Simulation summary

crystal & system & theory & remark & interlayer spacing between the last cation layer of the film and the first electrode layer [Å] & electrode rumpling (first atomic layer) [Å] & net Bader charge on the half of the electrode adjacent to the interface [e/nm²] & average Bader charge of the film's outermost O atoms [e] & maximum protrusion of film oxygen beyond the film's outermost cations [Å] \\
\hline
a shorted capacitor of polar (Pca21) Hf0.5Zr0.5O2 (001) between W(110) electrodes & 8 cation planes thick, ordered alloy, bcc W strained to fit the film, single domain, polarization counted from cubic fluorite, with Ga in place of all the outermost cations and 1/2 O removed for each outermost cation at its top interface, polarized toward the top interface, at the interface that the polarization points toward & r²SCAN+rVV10 & not checked against measurements; an interface reacted & 2.33 & 0.29 & 3.61 & -1.10 & 1.12 \\